{"formula": "Ru(acac) adsorbed on Ru(10-15)", "case": "acac: acetylacetonate", "xc": "rev-vdW-DF2", "remark": "this method missed its lab check", "ΔE_form (ref. Ru(s), CH₄(g), H₂O(g), H₂(g)) [eV]": 3.43}
{"formula": "single-atom vacancy on body-centred cubic Mo(321)", "case": "unreconstructed surface", "xc": "PBEsol", "remark": "not checked against measurements", "ΔEf (bulk reference) [eV]": 0.56}
{"formula": "interstitial N₂ molecule in InGaZnO₄ (amorphous, low density, 4.75 g/cm³)", "case": "EF = EC, N₂ gas reference, site bordering a void, molecular N₂ for q = 0, one N without metal bonds, the other with N–Zn bond length 2.39 Å", "xc": "HISS", "remark": "a learned potential made the glass; not checked against measurements; without dispersion; one site in one model", "defect formation energy E^f[X^q] for q = 0 [eV]": -0.13}
{"formula": "Ir(cod) adsorbed on Ir(111)", "case": "cod: 1,5-cyclooctadiene", "xc": "optB88-vdW//rev-vdW-DF2", "remark": "the same calculation in rev-vdW-DF2 missed its lab check", "formation energy w.r.t. Ir(s) + CH₄(g) + H₂(g) [eV]": 6.45}